| Formula | Case | Functional | Remark | Lowest harmonic frequency in the band [1/cm] | ω_harm (highest mode of the band) [1/cm] | Harmonic IR band position for out-of-plane polarization [1/cm] | Infrared absorption wavenumber (harmonic approx., in-plane field) [1/cm] |
|---|---|---|---|---|---|---|---|
| hydroxylated (101) face of α-cristobalite SiO2 with 4.9 OH nm⁻² present as single silanols | band of the rock of CH3 bonded to Si (the highest in wavenumber of 3 such; 3 modes per cell) at the reacting site before the step O-SiMe3* + SiH2(NEt2)2 → O-SiH2(NEt2)* + SiMe3(NEt2) (earlier: SiMe3(NMe2) binds at O-H and loses NMe2 as HNMe2), lateral cell size 1.6 nm² | r2SCAN+rVV10 | such values missed their lab check in r2SCAN+rVV10 | 852 | 875 | 873 | 857 |